{"compound": "rock salt GaN with Mg on 6.25% of the cation sites and W on 2.08% of the cation sites", "system": "stress-free, one quasi-random Ga44Mg3WN48 cell", "method": "r²SCAN+rVV10", "effective coordination number of Ga": 5.9, "mean bond length of Ga [Å]": 2.105, "effective coordination number of Mg": 6.0, "mean bond length of Mg [Å]": 2.175, "effective coordination number of W": 5.3, "mean bond length of W [Å]": 1.999}
{"compound": "(Ca, Ti) co-doped layered hexagonal GaN with 16.7% Ca and 16.7% Ti on the cation sites, layers held flat", "system": "on a wurtzite-phase (0001) template at 0% epitaxial strain, single quasirandom Ga32Ca8Ti8N48 supercell", "method": "r²SCAN+rVV10", "effective coordination number of Ga": 3.2, "mean bond length of Ga [Å]": 1.877, "effective coordination number of Ca": 4.3, "mean bond length of Ca [Å]": 2.220, "effective coordination number of Ti": 3.7, "mean bond length of Ti [Å]": 1.909}
{"compound": "(Sr, Ti) co-doped layered hexagonal GaN with 4.17% Sr and 4.17% Ti on the cation sites, layers held flat", "system": "cell and ions relaxed to zero stress, single Ga44Sr2Ti2N48 SQS cell", "method": "r²SCAN+rVV10", "effective coordination number of Ga": 3.6, "mean bond length of Ga [Å]": 1.950, "effective coordination number of Sr": 4.7, "mean bond length of Sr [Å]": 2.340, "effective coordination number of Ti": 4.3, "mean bond length of Ti [Å]": 1.988}
{"compound": "rock salt GaN with Be on 4.17% of the cation sites and Ge on 4.17% of the cation sites", "system": "stress-free, one quasi-random Ga44Be2Ge2N48 cell", "method": "r²SCAN+rVV10", "effective coordination number of Ga": 5.9, "mean bond length of Ga [Å]": 2.100, "effective coordination number of Ge": 5.9, "mean bond length of Ge [Å]": 2.031, "effective coordination number of Be": 3.0, "mean bond length of Be [Å]": 1.716}